{"compound": "Ca2SrP2O8", "space_group": "R-3m", "system": "+1.2% uniaxial strain along [0001]", "method": "PBEsol+D3(BJ)", "calculated smallest direct gap [eV]": 5.370}